Relaxed structures from a DFT study of Ni on Ga's site at the Ga core of the 30° Shockley partial in GaAs (F-43m)

They can include metastable forms and reference structures, such as a clean host or a free molecule. Learned potentials proposed many of the starting structures, and made any amorphous part.

The defect in the perfect supercell (As288Ga287Ni, charge -1, net moment 2 μB), relaxed in r2SCAN:
576
Lattice="20.8284 -19.6372 0 20.8284 19.6372 0 0 0 16.0337" pbc="T T T"
As 20.826 -17.186 -0.001
Ga 23.14 -16.365 -0.001
As 16.199 -13.913 -0.001
As 23.143 -13.91 -0.001
Ga 18.513 -13.094 -0.001
As 11.571 -10.637 0
As 18.514 -10.638 -0.001
Ga 13.885 -9.819 -0.001
Ga 20.829 -9.819 -0.002
As 13.885 -7.364 -0.001
As 20.829 -7.365 -0.002
Ga 9.255 -6.544 0
Ga 16.2 -6.545 -0.001
As 9.256 -4.089 0
As 16.2 -4.09 -0.001
Ga 4.624 -3.272 0
Ga 11.57 -3.27 -0.001
Ga 18.515 -3.272 -0.001
As 4.627 -0.817 -0.001
As 11.571 -0.815 -0.001
As 18.515 -0.818 -0.001
Ga 6.941 0.004 -0.001
Ga 13.885 0.005 -0.001
Ga 20.83 0 -0.001
As 6.944 2.458 -0.001
As 13.885 2.459 0
As 20.829 2.454 0.001
Ga 9.258 3.282 -0.001
Ga 16.2 3.279 0
Ga 23.144 3.272 -0.001
As 9.262 5.735 -0.001
As 16.198 5.731 0.002
As 23.143 5.727 0.001
As 30.085 5.726 -0.001
Ga 18.512 6.55 0.004
Ga 25.457 6.545 0
Ga 32.399 6.544 -0.001
As 18.511 9.002 0.004
As 25.456 9.001 0.001
Ga 13.906 9.837 0.033
Ga 20.823 9.819 0.004
Ga 27.77 9.819 0
As 20.824 12.274 0.002
As 27.77 12.274 0
Ga 16.185 13.064 0.03
Ga 23.136 13.09 0.001
As 23.139 15.546 0
Ga 20.82 19.632 -0.001
Ga 19.668 -16.367 2.003
As 19.671 -13.911 2.003
As 26.616 -13.907 2.003
Ga 15.042 -13.094 2.003
Ga 21.986 -13.092 2.003
As 15.042 -10.638 2.003
As 21.988 -10.637 2.002
As 28.935 -10.631 2
Ga 10.413 -9.818 2.004
Ga 17.357 -9.819 2.003
Ga 24.304 -9.818 2.001
As 10.413 -7.363 2.004
As 17.357 -7.364 2.003
As 24.308 -7.363 1.998
As 31.258 -7.358 1.984
Ga 33.592 -6.573 1.996
Ga 12.727 -6.544 2.003
Ga 19.672 -6.546 2.002
Ga 26.63 -6.548 1.991
As 5.783 -4.09 2.004
As 12.727 -4.09 2.004
As 19.672 -4.091 2.003
As 26.62 -4.093 1.998
As 33.555 -4.109 1.982
Ga 8.097 -3.27 2.004
Ga 15.042 -3.271 2.003
Ga 21.988 -3.274 2.001
Ga 28.94 -3.282 1.988
Ga 35.864 -3.288 1.994
As 1.154 -0.819 2.003
As 8.099 -0.816 2.003
As 15.042 -0.816 2.004
As 21.987 -0.819 2.003
As 28.931 -0.824 1.998
As 35.868 -0.828 1.999
Ga 3.467 0 2.003
Ga 10.413 0.005 2.003
Ga 17.357 0.002 2.004
Ga 24.303 -0.002 2.001
Ga 31.249 -0.014 1.991
Ga 38.178 -0.007 2.002
As 31.244 2.446 1.999
As 3.471 2.455 2.003
As 10.414 2.458 2.003
As 17.357 2.455 2.005
As 24.3 2.453 2.003
As 38.183 2.45 2.003
Ga 5.785 3.277 2.003
Ga 12.728 3.281 2.004
Ga 19.671 3.274 2.005
Ga 26.616 3.271 2.002
Ga 33.556 3.267 2.001
As 12.729 5.733 2.002
As 19.671 5.727 2.007
As 26.614 5.727 2.004
As 33.556 5.724 2.003
Ga 15.049 6.539 2.017
Ga 21.985 6.546 2.006
Ga 28.928 6.545 2.003
Ga 8.103 6.554 2.002
As 15.054 8.983 2.026
As 21.985 9.001 2.007
As 28.928 9.001 2.004
Ga 10.426 9.829 1.994
Ga 17.36 9.816 2.017
Ga 24.298 9.819 2.006
As 17.375 12.268 2.024
As 24.298 12.274 2.006
Ga 19.677 13.087 2.016
Ga 26.611 13.092 2.004
As 19.666 15.543 2.002
Ga 21.977 16.362 2.003
As 20.827 -17.184 4.007
Ga 23.14 -16.364 4.007
As 16.199 -13.912 4.007
As 23.143 -13.91 4.007
Ga 18.513 -13.093 4.007
Ga 25.458 -13.089 4.007
As 11.571 -10.637 4.008
As 18.515 -10.638 4.007
As 25.46 -10.635 4.006
Ga 13.885 -9.819 4.007
Ga 20.83 -9.819 4.006
Ga 27.778 -9.817 4.003
As 13.885 -7.364 4.008
As 20.831 -7.364 4.005
As 27.778 -7.363 4.001
Ga 30.099 -6.551 3.988
Ga 9.255 -6.544 4.008
Ga 16.199 -6.545 4.007
Ga 23.148 -6.547 4.002
As 9.255 -4.089 4.008
As 16.199 -4.09 4.007
As 23.145 -4.092 4.005
As 30.089 -4.094 3.998
As 37.025 -4.096 4.005
Ga 4.624 -3.272 4.008
Ga 11.57 -3.27 4.008
Ga 18.514 -3.272 4.007
Ga 25.462 -3.276 4.001
Ga 32.408 -3.286 3.987
As 4.627 -0.817 4.008
As 11.57 -0.816 4.008
As 18.514 -0.818 4.008
As 25.459 -0.82 4.004
As 32.4 -0.827 4
As 39.339 -0.822 4.007
Ga 6.941 0.003 4.008
Ga 13.885 0.004 4.008
Ga 20.829 0 4.007
Ga 27.776 -0.005 4.002
Ga 34.714 -0.008 4.003
As 34.713 2.45 4.006
As 6.943 2.457 4.008
As 13.885 2.457 4.008
As 20.828 2.454 4.009
As 27.772 2.452 4.005
Ga 9.257 3.279 4.008
Ga 16.203 3.27 4.014
Ga 23.143 3.272 4.008
Ga 30.088 3.268 4.003
Ga 37.026 3.269 4.006
As 9.259 5.732 4.007
As 16.204 5.719 4.02
As 23.142 5.727 4.01
As 30.086 5.725 4.006
Ga 18.517 6.544 4.015
Ga 25.456 6.546 4.008
Ga 32.4 6.544 4.007
Ga 11.575 6.553 4.008
As 11.575 9.005 4.006
As 18.52 8.996 4.019
As 25.456 9.001 4.01
Ga 13.893 9.818 4.019
Ga 20.831 9.817 4.015
Ga 27.77 9.82 4.009
As 13.89 12.269 4.027
As 20.836 12.271 4.019
As 27.769 12.275 4.009
Ga 16.202 13.084 4.018
Ga 23.145 13.091 4.014
As 23.14 15.546 4.008
Ga 18.508 16.358 4.007
Ga 20.823 19.634 4.008
Ga 19.668 -16.367 6.012
As 19.671 -13.911 6.011
As 26.615 -13.908 6.012
Ga 15.042 -13.093 6.011
Ga 21.985 -13.092 6.011
As 15.042 -10.637 6.012
As 21.987 -10.637 6.011
As 28.932 -10.633 6.011
Ga 10.414 -9.818 6.012
Ga 17.357 -9.819 6.011
Ga 24.303 -9.818 6.01
As 10.413 -7.363 6.013
As 17.357 -7.364 6.011
As 24.302 -7.364 6.008
As 31.244 -7.361 6.005
Ga 33.562 -6.55 6.023
Ga 12.727 -6.544 6.012
Ga 19.672 -6.546 6.009
Ga 26.62 -6.547 6.005
As 5.784 -4.09 6.013
As 12.727 -4.09 6.012
As 19.672 -4.092 6.01
As 26.617 -4.092 6.007
As 33.554 -4.094 6.004
Ga 8.097 -3.271 6.013
Ga 15.042 -3.271 6.012
Ga 21.987 -3.274 6.009
Ga 28.935 -3.278 6.005
Ga 35.869 -3.282 6.011
As 1.154 -0.819 6.012
As 8.099 -0.816 6.012
As 15.042 -0.817 6.013
As 21.987 -0.819 6.011
As 28.93 -0.821 6.007
As 35.868 -0.823 6.01
Ga 3.468 0 6.012
Ga 10.413 0.004 6.012
Ga 17.358 0 6.015
Ga 24.302 -0.002 6.009
Ga 31.246 -0.006 6.005
Ga 38.181 -0.006 6.011
As 3.47 2.455 6.012
As 10.414 2.458 6.013
As 17.358 2.453 6.019
As 24.301 2.453 6.011
As 31.243 2.452 6.008
As 38.184 2.451 6.011
Ga 5.785 3.276 6.012
Ga 12.729 3.278 6.013
Ga 19.673 3.272 6.016
Ga 26.616 3.272 6.009
Ga 33.557 3.269 6.01
As 12.729 5.731 6.014
As 19.673 5.726 6.019
As 26.614 5.727 6.012
As 33.556 5.725 6.011
Ga 15.045 6.547 6.02
Ga 21.986 6.545 6.016
Ga 28.929 6.545 6.01
Ga 8.103 6.551 6.012
As 15.045 8.998 6.026
As 21.988 8.999 6.019
As 28.928 9.001 6.012
Ga 10.421 9.822 6.012
Ga 17.358 9.818 6.021
Ga 24.3 9.818 6.016
As 17.359 12.271 6.025
As 24.301 12.273 6.019
Ga 19.67 13.088 6.02
Ga 26.613 13.092 6.016
As 19.668 15.544 6.014
Ga 21.98 16.362 6.013
As 20.826 -17.184 8.016
Ga 23.14 -16.365 8.016
As 16.199 -13.911 8.016
As 23.143 -13.91 8.016
Ga 18.513 -13.093 8.016
Ga 25.458 -13.09 8.016
As 11.571 -10.637 8.016
As 18.514 -10.638 8.015
As 25.459 -10.636 8.015
Ga 13.885 -9.819 8.016
Ga 20.829 -9.819 8.015
Ga 27.776 -9.816 8.017
As 13.885 -7.363 8.016
As 20.828 -7.365 8.014
As 27.772 -7.362 8.011
Ga 9.257 -6.544 8.018
Ga 16.2 -6.545 8.015
Ga 23.143 -6.547 8.012
Ga 30.091 -6.549 8.014
As 9.256 -4.089 8.017
As 16.2 -4.09 8.016
As 23.143 -4.092 8.013
As 30.086 -4.092 8.01
As 37.022 -4.095 8.02
Ga 4.624 -3.273 8.018
Ga 11.57 -3.27 8.017
Ga 18.515 -3.274 8.016
Ga 25.46 -3.275 8.011
Ga 32.404 -3.278 8.013
As 4.626 -0.818 8.017
As 11.571 -0.815 8.017
As 18.515 -0.82 8.018
As 25.458 -0.82 8.013
As 32.398 -0.82 8.011
As 39.339 -0.822 8.017
Ga 6.94 0.003 8.017
Ga 13.885 0.004 8.017
Ga 20.831 -0.001 8.016
Ga 27.774 -0.002 8.012
Ga 34.712 -0.006 8.016
As 6.942 2.457 8.017
As 13.885 2.458 8.019
As 20.83 2.453 8.019
As 27.772 2.454 8.013
As 34.713 2.451 8.015
Ga 9.257 3.279 8.017
Ga 16.2 3.278 8.022
Ga 23.145 3.271 8.017
Ga 30.086 3.273 8.012
Ga 37.026 3.269 8.016
As 9.258 5.732 8.017
As 16.198 5.732 8.028
As 23.144 5.726 8.02
As 30.085 5.728 8.014
Ga 18.513 6.548 8.023
Ga 25.458 6.545 8.017
Ga 32.4 6.545 8.015
Ga 11.573 6.555 8.019
As 11.572 9.006 8.02
As 18.513 9.001 8.027
As 25.458 9 8.02
Ga 13.889 9.825 8.029
Ga 20.826 9.819 8.023
Ga 27.771 9.818 8.018
As 13.881 12.276 8.03
As 20.823 12.273 8.028
As 27.772 12.274 8.019
Ga 16.195 13.085 8.028
Ga 23.137 13.091 8.022
As 23.139 15.546 8.019
Ga 18.506 16.358 8.018
Ga 20.823 19.634 8.017
Ga 19.668 -16.367 10.021
As 19.671 -13.911 10.02
As 26.615 -13.907 10.021
Ga 15.042 -13.093 10.02
Ga 21.985 -13.092 10.02
As 15.043 -10.637 10.02
As 21.986 -10.637 10.02
As 28.932 -10.631 10.021
Ga 10.414 -9.818 10.021
Ga 17.357 -9.819 10.02
Ga 24.302 -9.818 10.02
Ga 31.249 -9.804 10.028
As 10.414 -7.363 10.021
As 17.357 -7.364 10.02
As 24.298 -7.364 10.016
As 31.242 -7.354 10.018
Ga 12.728 -6.544 10.021
Ga 19.672 -6.547 10.019
Ga 26.615 -6.547 10.016
As 5.784 -4.09 10.022
As 12.728 -4.089 10.021
As 19.672 -4.092 10.02
As 26.614 -4.092 10.014
As 33.546 -4.094 10.017
Ga 8.098 -3.27 10.021
Ga 15.043 -3.271 10.02
Ga 21.988 -3.275 10.019
Ga 28.932 -3.276 10.019
Ga 35.859 -3.284 10.027
As 1.153 -0.82 10.021
As 8.099 -0.816 10.021
As 15.043 -0.816 10.021
As 21.987 -0.82 10.02
As 28.928 -0.819 10.014
As 35.867 -0.824 10.021
Ga 3.467 0 10.021
Ga 10.413 0.005 10.021
Ga 17.358 0.002 10.022
Ga 24.303 -0.003 10.019
Ga 31.243 0 10.015
Ga 38.178 -0.006 10.021
As 3.47 2.455 10.021
As 10.414 2.459 10.022
As 17.357 2.456 10.024
As 24.302 2.453 10.021
As 31.241 2.457 10.016
As 38.183 2.451 10.02
Ga 5.784 3.276 10.021
Ga 12.729 3.282 10.023
Ga 19.672 3.274 10.023
Ga 26.616 3.271 10.019
Ga 33.556 3.269 10.02
As 12.728 5.735 10.025
As 19.672 5.728 10.026
As 26.615 5.726 10.021
As 33.557 5.726 10.02
Ga 21.985 6.546 10.024
Ga 28.929 6.545 10.02
Ga 8.102 6.554 10.022
Ga 15.04 6.563 10.032
As 15.034 9.017 10.044
As 21.985 9 10.026
As 28.929 9 10.022
Ga 17.349 9.824 10.029
Ga 24.298 9.818 10.024
As 17.338 12.276 10.043
As 24.298 12.273 10.025
Ga 19.654 13.088 10.032
Ga 26.611 13.092 10.023
As 19.664 15.544 10.024
Ga 21.977 16.361 10.023
Ga 33.571 -6.556 10.056
As 20.826 -17.185 12.025
Ga 23.14 -16.365 12.025
As 16.199 -13.912 12.024
As 23.143 -13.91 12.024
Ga 18.513 -13.093 12.024
Ga 25.458 -13.089 12.025
As 11.571 -10.637 12.025
As 18.514 -10.638 12.024
As 25.46 -10.635 12.024
Ga 13.886 -9.819 12.025
Ga 20.829 -9.82 12.024
Ga 27.776 -9.812 12.027
As 13.886 -7.363 12.025
As 20.829 -7.365 12.024
As 27.771 -7.36 12.017
Ga 30.095 -6.555 12.043
Ga 9.256 -6.544 12.025
Ga 16.2 -6.545 12.024
Ga 23.145 -6.547 12.023
As 9.256 -4.089 12.025
As 16.2 -4.09 12.024
As 23.144 -4.092 12.023
As 30.088 -4.093 12.012
As 37.015 -4.101 12.031
Ga 4.623 -3.272 12.026
Ga 11.57 -3.27 12.025
Ga 18.515 -3.273 12.024
Ga 25.462 -3.277 12.022
Ga 32.409 -3.276 12.039
As 4.626 -0.817 12.025
As 11.571 -0.815 12.025
As 18.515 -0.818 12.025
As 25.459 -0.821 12.023
As 32.395 -0.817 12.015
As 39.336 -0.825 12.025
Ga 6.94 0.004 12.025
Ga 13.885 0.005 12.025
Ga 20.83 0 12.025
Ga 27.776 -0.004 12.022
Ga 34.709 -0.008 12.027
As 6.943 2.458 12.025
As 13.885 2.459 12.026
As 20.829 2.454 12.027
As 27.772 2.453 12.023
As 34.713 2.451 12.024
Ga 9.257 3.282 12.025
Ga 16.2 3.28 12.028
Ga 23.144 3.272 12.025
Ga 30.087 3.27 12.023
Ga 37.025 3.269 12.025
As 9.26 5.735 12.025
As 16.198 5.732 12.031
As 23.143 5.727 12.027
As 30.086 5.727 12.024
Ga 25.457 6.545 12.026
Ga 32.4 6.545 12.024
Ga 11.573 6.566 12.028
Ga 18.512 6.551 12.029
As 11.576 9.015 12.032
As 18.51 9.003 12.033
As 25.457 9 12.027
Ga 20.822 9.819 12.029
Ga 27.77 9.819 12.026
Ga 13.877 9.889 12.043
As 20.823 12.273 12.031
As 27.771 12.274 12.026
Ga 16.13 13.076 12.042
Ga 23.136 13.09 12.028
As 23.138 15.546 12.027
Ga 18.495 16.355 12.028
Ga 20.82 19.633 12.025
As 13.796 12.336 12.117
Ga 19.665 -16.37 14.029
As 19.669 -13.914 14.028
As 26.62 -13.902 14.028
Ga 15.042 -13.093 14.029
Ga 21.984 -13.093 14.028
As 15.043 -10.637 14.029
As 21.986 -10.638 14.028
As 28.948 -10.619 14.028
Ga 10.414 -9.818 14.029
Ga 17.357 -9.819 14.028
Ga 24.302 -9.819 14.028
Ga 31.259 -9.746 14.026
As 10.414 -7.363 14.029
As 17.357 -7.364 14.028
As 24.302 -7.364 14.027
As 31.35 -7.299 13.985
Ga 26.622 -6.55 14.024
Ga 12.728 -6.544 14.029
Ga 19.672 -6.546 14.028
As 33.528 -4.21 13.981
As 5.784 -4.09 14.03
As 12.728 -4.089 14.029
As 19.672 -4.092 14.028
As 26.619 -4.093 14.024
Ga 8.097 -3.27 14.029
Ga 15.042 -3.27 14.029
Ga 21.988 -3.274 14.027
Ga 28.941 -3.282 14.02
Ga 35.808 -3.313 14.024
As 1.154 -0.82 14.029
As 8.099 -0.816 14.029
As 15.042 -0.816 14.029
As 21.987 -0.819 14.028
As 28.931 -0.823 14.025
As 35.86 -0.843 14.027
Ga 3.467 0.001 14.029
Ga 10.413 0.006 14.029
Ga 17.358 0.002 14.029
Ga 24.303 -0.002 14.027
Ga 31.248 -0.006 14.024
Ga 38.17 -0.015 14.028
As 38.18 2.445 14.028
As 3.472 2.457 14.029
As 10.415 2.46 14.029
As 17.357 2.456 14.031
As 24.301 2.453 14.029
As 31.242 2.452 14.028
Ga 5.787 3.28 14.029
Ga 12.729 3.284 14.03
Ga 19.672 3.275 14.03
Ga 26.616 3.271 14.028
Ga 33.556 3.269 14.028
As 12.729 5.736 14.03
As 19.67 5.729 14.033
As 26.614 5.727 14.03
As 33.556 5.726 14.029
Ga 21.984 6.547 14.031
Ga 28.929 6.545 14.029
Ga 8.108 6.564 14.029
Ga 15.041 6.566 14.033
As 15.033 9.015 14.038
As 21.984 9.001 14.033
As 28.928 9.001 14.03
Ga 17.345 9.827 14.036
Ga 24.297 9.819 14.031
As 17.339 12.277 14.037
As 24.298 12.274 14.031
Ga 19.651 13.086 14.033
Ga 26.611 13.092 14.03
As 19.663 15.542 14.03
Ga 21.975 16.361 14.03
Ni 33.597 -6.569 14.123
Ga 25.459 -13.088 16.032
As 25.462 -10.635 16.031
Ga 27.779 -9.812 16.026
As 27.793 -7.36 16.022
Ga 30.129 -6.559 15.975
Ga 23.146 -6.547 16.03
As 23.145 -4.092 16.031
As 30.095 -4.099 16.023
As 37.013 -4.11 16.024
Ga 25.463 -3.277 16.027
Ga 32.426 -3.31 15.975
As 25.459 -0.821 16.031
As 32.403 -0.841 16.022
As 39.336 -0.826 16.032
Ga 27.776 -0.005 16.027
Ga 34.71 -0.011 16.026
As 34.712 2.448 16.031
As 27.772 2.452 16.032
Ga 30.087 3.27 16.031
Ga 37.025 3.267 16.032
Ga 11.574 6.569 16.031
As 11.583 9.019 16.025
As 13.892 12.264 16.028
Ga 18.492 16.352 16.031
